formula  symmetry  case  method  result  expt.
wurtzite indium(III) phosphide  P63mc, #186  (0001) in-plane biaxial strain of -2%  GFN1-xTB (tight binding)  lowest optical phonon at the zone centre (negative if imaginary) 43.53 cm⁻¹  -
yttrium orthoniobate (YNbO4)  Cmmm, #65  -  SevenNet-0 (machine-learned potential)  lowest optical phonon at the zone centre (negative if imaginary) -119.0 cm⁻¹  -
zinc telluride (ZnTe)  -  (001) in-plane biaxial strain of +2%  MACE-MPA-0 (machine-learned potential)  lowest optical phonon at the zone centre (negative if imaginary) 158.1 cm⁻¹  -
Mg3SSeTe  Imm2, #44  -  MACE-MPA-0 (machine-learned potential)  lowest optical phonon at the zone centre (negative if imaginary) 57.56 cm⁻¹  -
anatase-type stannic oxide  -  (001) in-plane biaxial strain of -1.2%  revPBE+D3(BJ)  lowest optical phonon at the zone centre (negative if imaginary) 142.4 cm⁻¹; mean electronic relative permittivity 4.180; long-wavelength refractive index (mean over directions) 2.045  unstrained SnO2 (P42/mnm): refractive index 1.997 (at 589 nm); unstrained SnO2 (rutile, P42/mnm): electronic permittivity 4 (directional average)
Co5Ni2Cu  P3m1, #156  -  EAM (force field)  lowest optical phonon at the zone centre (negative if imaginary) 50.32 cm⁻¹  -
tetragonal barium titanium oxide  P4mm, #99  (001) in-plane biaxial strain of -2%  DFT (PBEsol)  lowest optical phonon at the zone centre (negative if imaginary) 164.0 cm⁻¹; mean electronic relative permittivity 6.018; long-wavelength refractive index (mean over directions) 2.453; birefringence (extraordinary less ordinary index) -0.195  unstrained BaTiO3 (P4mm): electronic permittivity 5.76 (approximate, square of visible refractive index 2.4), refractive index 2.39 (single crystal, wavelength not explicitly stated), size of the birefringence 0.097 (single crystal, at 450 nm)
MgZnO2  P-4m2, #115  +5.4% [110]/[001] shear strain  rigid-ion Morse (force field)  lowest optical phonon at the zone centre (negative if imaginary) 125.8 cm⁻¹  -
Fe2Co3Ni  P3m1, #156  -  EAM (force field)  lowest optical phonon at the zone centre (negative if imaginary) 56.91 cm⁻¹  -
Cd2SeS  P-4m2  +1.5% biaxial strain in the (001) plane, other dimensions held  SevenNet-0 (machine-learned potential)  lowest optical phonon at the zone centre (negative if imaginary) 51.58 cm⁻¹  -
δ-tungsten mononitride  P-6m2, #187  -  DFT (r2SCAN)  lowest optical phonon at the zone centre (negative if imaginary) 476.9 cm⁻¹  -
Na4HgAs2  R-3m, #166  -  DFT (PBEsol)  lowest optical phonon at the zone centre (negative if imaginary) 27.85 cm⁻¹  -
Ga2AlInO6  R3  -  MACE-MPA-0 (machine-learned potential)  lowest optical phonon at the zone centre (negative if imaginary) 142.8 cm⁻¹  -
niobium subcarbide (Nb2C)  P-3m1, #164  (0001) in-plane biaxial strain of -0.5%  DFT (PBEsol)  lowest optical phonon at the zone centre (negative if imaginary) 156.7 cm⁻¹  -
fluorite cadmium(II) fluoride  Fm-3m, #225  keeping the CaF2 lattice  rev-vdW-DF2  lowest optical phonon at the zone centre (negative if imaginary) 186.5 cm⁻¹  -
cubic perovskite cesium lead tribromide  -  -  PET-OMAD-S (machine-learned potential)  lowest optical phonon at the zone centre (negative if imaginary) -26.91 cm⁻¹  -